r²SCAN gives diffusion of titanium along a Σ7 (321)[$\bar{1}$11] symmetrical tilt grain boundary in face-centered cubic aluminum (remark: this method missed its lab check) a relative energy of substitutional Ti, referenced to the most stable Ti state there of 0.00 eV and a ΔE of the Ti interstitial or interstitialcy vs. the most stable Ti configuration there of 0.34 eV. PBEsol predicts that titanium grain-boundary diffusion along the CSL Σ5 (210)[001] symmetric tilt boundary in face-centred cubic copper (remark: the same calculation in r2SCAN missed its lab check) has a relative energy of substitutional Ti, referenced to the most stable Ti state there of 0.01 eV, an energy of the Ti_Cu–v_Cu pair above the most favourable Ti configuration there of 0.00 eV and a ΔE of the Ti interstitial or interstitialcy vs. the most stable Ti configuration there of 0.14 eV. PBEsol predicts that Ti diffusion along the coincidence interface of Ru(0001) with Si-terminated 3C-SiC(111) (near-coincidence 4:3 cell, rotated through 30°, SiC layer under 1.4% and 1.4% in-plane strain) (remark: the same calculation in r2SCAN missed its lab check; an idealized interface) has a relative energy of substitutional Ti, referenced to the most stable Ti state there of 0.00 eV, an energy of the Ti_Ru–v_Ru pair above the most favourable Ti configuration there of 2.17 eV and a ΔE of the Ti interstitial or interstitialcy vs. the most stable Ti configuration there of 3.50 eV. PBEsol gives Ti diffusion along the (11$\bar{2}$2)[1$\bar{1}$00] symmetric tilt grain boundary in hcp Ru (remark: the same calculation in r2SCAN missed its lab check) a relative energy of substitutional Ti, referenced to the most stable Ti state there of 0.00 eV and an energy of the Ti_Ru–v_Ru pair above the most favourable Ti configuration there of 2.28 eV.